| Formula | Symmetry | System | Method | Remark | Surface energy γ [J/m2] |
|---|---|---|---|---|---|
| NbAlC | P4/nmm | (110) surface, 4.4 Å film | PBEsol | - | 1.5 |
| Be2 Hf1 | P6/mmm | (11-20)-oriented surface, 11.3 Å thick layer | r2SCAN | - | 2.8 |
| Al4 Cu1 Pd1 Y2 | Amm2 | (010)-oriented surface, 6.4 Å thick layer | HSE06 | doubtful: it includes the strain energy of another functional's geometry | 1.6 |
| Au1 La1 Pd2 | Pmma | (001)-oriented surface, 20.5 Å thick layer | SOGGA | doubtful: it includes the strain energy of another functional's geometry | 1.1 |